Formula  Symmetry  Method  Result
Cu₂Pd₅Ta  I4/mmm, No. 139  DFT-r2SCAN  free-carrier plasma energy without interband screening 3.39 eV; minimum Drude plasma frequency over polarization directions 3.22 eV; lowest-energy plasmon 8.92 eV; plasmonic figure of merit −ε′/ε″ at 633 nm 0.01; solar-weighted absorptance of an optically thick sample 39 %; visible light transmittance of a 10 nm film 14 %
MnCrZr  Imma, No. 74  DFT-r2SCAN  free-carrier plasma energy without interband screening 3.38 eV; minimum Drude plasma frequency over polarization directions 2.99 eV; lowest-energy plasmon 8.55 eV; solar-weighted absorptance of an optically thick sample 42 %; visible light transmittance of a 10 nm film 20 %; hyperbolic spectral bandwidth Δ(ħω) 0.00 eV
AgCu₃  C2/m, No. 12  DFT-r2SCAN  free-carrier plasma energy without interband screening 8.25 eV; minimum Drude plasma frequency over polarization directions 7.96 eV; plasmonic figure of merit −ε′/ε″ at 633 nm 1.7; solar-weighted absorptance of an optically thick sample 19 %; visible light transmittance of a 10 nm film 43 %; hyperbolic spectral bandwidth Δ(ħω) 0.00 eV
Fe₂U₃Ge₇  Cmmm, No. 65  DFT-r2SCAN  free-carrier plasma energy without interband screening 2.57 eV; minimum Drude plasma frequency over polarization directions 1.58 eV; lowest-energy plasmon 16.60 eV; solar-weighted absorptance of an optically thick sample 46 %; visible light transmittance of a 10 nm film 25 %; hyperbolic spectral bandwidth Δ(ħω) 0.00 eV
SnZn₂AuBa  I4mm, No. 107  DFT-r2SCAN  free-carrier plasma energy without interband screening 4.85 eV; minimum Drude plasma frequency over polarization directions 4.75 eV; lowest-energy plasmon 10.77 eV; plasmonic figure of merit −ε′/ε″ at 633 nm 0.00; solar-weighted absorptance of an optically thick sample 42 %; visible light transmittance of a 10 nm film 22 %
Ag₇Ca₂  Cmcm, No. 63  DFT-r2SCAN  free-carrier plasma energy without interband screening 4.70 eV; minimum Drude plasma frequency over polarization directions 4.45 eV; lowest-energy plasmon 8.51 eV; plasmonic figure of merit −ε′/ε″ at 633 nm 2.4; solar-weighted absorptance of an optically thick sample 20 %; visible light transmittance of a 10 nm film 49 %
Sc6Ni2Ga  Immm  DFT-r2SCAN  free-carrier plasma energy without interband screening 1.57 eV; minimum Drude plasma frequency over polarization directions 1.39 eV; lowest-energy plasmon 13.73 eV; plasmonic figure of merit −ε′/ε″ at 633 nm 0.15; solar-weighted absorptance of an optically thick sample 43 %; visible light transmittance of a 10 nm film 27 %
PdMg₃Ca  Cmmm, No. 65  DFT-r2SCAN  free-carrier plasma energy without interband screening 5.40 eV; minimum Drude plasma frequency over polarization directions 4.90 eV; lowest-energy plasmon 9.17 eV; plasmonic figure of merit −ε′/ε″ at 633 nm 1.5; solar-weighted absorptance of an optically thick sample 23 %; visible light transmittance of a 10 nm film 40 %
FeB-type CuYb  -  DFT-r2SCAN  free-carrier plasma energy without interband screening 3.44 eV; minimum Drude plasma frequency over polarization directions 2.84 eV; lowest-energy plasmon 6.91 eV; plasmonic figure of merit −ε′/ε″ at 633 nm 0.82; solar-weighted absorptance of an optically thick sample 33 %; visible light transmittance of a 10 nm film 32 %
Y6Se3S2  C2/m  DFT-r2SCAN  free-carrier plasma energy without interband screening 2.78 eV; minimum Drude plasma frequency over polarization directions 2.26 eV; lowest-energy plasmon 12.65 eV; plasmonic figure of merit −ε′/ε″ at 633 nm 0.83; solar-weighted absorptance of an optically thick sample 42 %; visible light transmittance of a 10 nm film 51 %
GaPtPdNi  F-43m, No. 216  DFT-r2SCAN  free-carrier plasma energy without interband screening 3.91 eV; lowest-energy plasmon 16.91 eV; plasmonic figure of merit −ε′/ε″ at 633 nm 0.02; solar-weighted absorptance of an optically thick sample 40 %; visible light transmittance of a 10 nm film 29 %; absorptive part ε_2 of the interband dielectric function averaged from 800 to 2500 nm 44
IrLa₄S₃  I4/mmm, No. 139  r²SCAN+rVV10  free-carrier plasma energy without interband screening 2.91 eV; minimum Drude plasma frequency over polarization directions 2.29 eV; lowest-energy plasmon 11.57 eV; solar-weighted absorptance of an optically thick sample 61 %; visible light transmittance of a 10 nm film 60 %; hyperbolic spectral bandwidth Δ(ħω) 0.00 eV
GaZn₆Cu  P4/mmm, No. 123  DFT-r2SCAN  free-carrier plasma energy without interband screening 9.88 eV; minimum Drude plasma frequency over polarization directions 9.44 eV; lowest-energy plasmon 12.68 eV; plasmonic figure of merit −ε′/ε″ at 633 nm 3.9; solar-weighted absorptance of an optically thick sample 11 %; visible light transmittance of a 10 nm film 23 %
Ag₂Cu₇  I4/mmm, No. 139  DFT-r2SCAN  free-carrier plasma energy without interband screening 8.71 eV; minimum Drude plasma frequency over polarization directions 8.18 eV; plasmonic figure of merit −ε′/ε″ at 633 nm 1.7; solar-weighted absorptance of an optically thick sample 18 %; visible light transmittance of a 10 nm film 41 %; hyperbolic spectral bandwidth Δ(ħω) 0.00 eV
Mg2HfFeRh4  P4/mmm  DFT-r2SCAN  free-carrier plasma energy without interband screening 3.61 eV; minimum Drude plasma frequency over polarization directions 3.25 eV; lowest-energy plasmon 15.98 eV; solar-weighted absorptance of an optically thick sample 43 %; visible light transmittance of a 10 nm film 21 %; hyperbolic spectral bandwidth Δ(ħω) 0.00 eV
TaNbRhPt  Pmmm  DFT-r2SCAN  free-carrier plasma energy without interband screening 6.94 eV; minimum Drude plasma frequency over polarization directions 6.78 eV; lowest-energy plasmon 13.61 eV; solar-weighted absorptance of an optically thick sample 36 %; visible light transmittance of a 10 nm film 14 %; hyperbolic spectral bandwidth Δ(ħω) 0.00 eV
Ag₂Yb  Imma, No. 74  DFT-r2SCAN  free-carrier plasma energy without interband screening 4.16 eV; minimum Drude plasma frequency over polarization directions 3.86 eV; lowest-energy plasmon 8.50 eV; plasmonic figure of merit −ε′/ε″ at 633 nm 0.75; solar-weighted absorptance of an optically thick sample 28 %; visible light transmittance of a 10 nm film 30 %
Nb₂TaZr  P4/mmm, No. 123  DFT-r2SCAN  free-carrier plasma energy without interband screening 6.86 eV; minimum Drude plasma frequency over polarization directions 5.89 eV; lowest-energy plasmon 13.07 eV; plasmonic figure of merit −ε′/ε″ at 633 nm 0.67; solar-weighted absorptance of an optically thick sample 32 %; visible light transmittance of a 10 nm film 32 %
La6GeSb2Se3  C2/m  r²SCAN+rVV10  free-carrier plasma energy without interband screening 3.36 eV; minimum Drude plasma frequency over polarization directions 3.27 eV; lowest-energy plasmon 1.00 eV; width Δ(ħω) of the transparency band above the plasmon 0.00 eV; solar-weighted absorptance of an optically thick sample 66 %; visible light transmittance of a 10 nm film 49 %
Zn₄AgPt₃Sr₂  P-4m2, No. 115  DFT-r2SCAN  free-carrier plasma energy without interband screening 4.24 eV; minimum Drude plasma frequency over polarization directions 3.38 eV; lowest-energy plasmon 10.56 eV; plasmonic figure of merit −ε′/ε″ at 633 nm 0.61; solar-weighted absorptance of an optically thick sample 35 %; visible light transmittance of a 10 nm film 32 %
Zn₆Au₃Y₂  P-62m, No. 189  DFT-r2SCAN  free-carrier plasma energy without interband screening 4.69 eV; minimum Drude plasma frequency over polarization directions 3.88 eV; lowest-energy plasmon 12.22 eV; plasmonic figure of merit −ε′/ε″ at 633 nm 1.1; solar-weighted absorptance of an optically thick sample 27 %; visible light transmittance of a 10 nm film 28 %
Zr₂SbS  R3m, No. 160  DFT-r2SCAN  free-carrier plasma energy without interband screening 4.56 eV; lowest-energy plasmon 18.97 eV; solar-weighted absorptance of an optically thick sample 45 %; visible light transmittance of a 10 nm film 20 %; hyperbolic spectral bandwidth Δ(ħω) 0.00 eV; absorptive part ε_2 of the interband dielectric function averaged from 800 to 2500 nm 23
YbSeO4  Cmcm  DFT-r2SCAN  free-carrier plasma energy without interband screening 0.74 eV; minimum Drude plasma frequency over polarization directions 0.63 eV; lowest-energy plasmon 1.58 eV; width Δ(ħω) of the transparency band above the plasmon 1.34 eV; solar-weighted absorptance of an optically thick sample 83 %; visible light transmittance of a 10 nm film 98 %
AlMo₂Si₃  P4mm, No. 99  DFT-r2SCAN  free-carrier plasma energy without interband screening 3.18 eV; minimum Drude plasma frequency over polarization directions 2.09 eV; lowest-energy plasmon 21.02 eV; solar-weighted absorptance of an optically thick sample 57 %; visible light transmittance of a 10 nm film 31 %; hyperbolic spectral bandwidth Δ(ħω) 0.00 eV